DFT results

According to GGA-PBEsol, HgAlInS2Te2 (C2, monoclinic) has a lowest zone-centre optic mode frequency (negative when imaginary) of 36.36 cm-1.
At the r²SCAN level, B1 aluminum nitride (uniaxially strained by -1.5% along [001]) shows an effective mass of electrons of 0.40 m₀.
At the MACE-MPA-0 (machine-learned potential) level, Ba2LuTaO6 (P4/mmm) (remark: without LO-TO splitting) shows a highest Γ-point phonon frequency of 750 cm-1.
At the MACE-MPA-0 (machine-learned potential) level, Co3NP (Cmcm) (remark: without LO-TO splitting) shows a highest Γ-point phonon frequency of 442 cm-1.
At the r²SCAN level, ordered Hf0.5Zr1.5NiGeSi (Cm, monoclinic) (-4.5% equibiaxial strain in (010)) shows a strain energy of 59.82 meV atom⁻¹ and an average in-plane stress (σxx + σyy)/2 (tensile > 0) of -14.25 GPa.
According to BLYP, ZnInPSe (R3m, rhombohedral) has an elastic constant C13 of 22.68 GPa, an elastic constant C33 of 92.38 GPa, an elastic constant C44 of 21.48 GPa, a νH of 0.265, a polycrystalline P-wave velocity of 4.236 km/s and an isotropic aggregate VS of 2.397 km/s.
According to PBEsol+DMFT, Ca2Co3Zn (R-3m, rhombohedral) (same cell size and shape as Ca2Rh3Zn) has a largest screened d-shell local moment in the paramagnetic phase of 0.817 μB, an instantaneous d-shell moment (maximum over sites) of 1.526 μB and a m*/m_band of 2.670.
At the HISS level, IrMn3Ag2 (Pm, monoclinic) shows a calculated VBM–CBM gap of 0.00 eV.
At the r²SCAN level, rock-salt ZnS (Fm-3m) (-1.6% biaxial strain in the (001) plane) shows a n(193 nm) of 1.818 and an extinction coefficient κ (λ = 193 nm) of 2.502. Experimentally, unstrained ZnS (phase not stated) has a refractive index of 2.356 (Ag-activated).
At the HSE06+D3 level, CH4N2Te (Pnma, orthorhombic) shows a calculated minimum direct energy gap of 3.735 eV.
At the TPSS level, Ti2TaCu6 (P6/mmm, hexagonal) shows a D(E) averaged from about 0.2 eV below to about 0.2 eV above EF of 0.514 states/eV per atom.
According to PET-OMAD-S (machine-learned potential), ordered GaSbSe1.5Te1.5 (P2/m, monoclinic) (remark: doubtful: it includes the strain energy of another functional's geometry) has a ΔEf of -0.22 eV atom⁻¹.